Q: What does r2SCAN+rVV10 with HSE06 band edges give for a sulfur-on-germanium antisite defect in PdGeS3 (#12) (remark: further charges may be stable)?
A: The transition level above valence band (+1/0) is 0.99 eV and the transition level below conduction band (+1/0) is 1.24 eV.

Task: estimate the hybrid DFT (HSE06) result for phosphorus-site gallium in InP (remark: Ga_P(+1) can rearrange into a lower defect).
Answer: transition level above valence band (+4/+1) 0.06 eV, transition level below conduction band (+4/+1) 1.29 eV, transition level above valence band (+1/0) 0.53 eV and transition level below conduction band (+1/0) 0.83 eV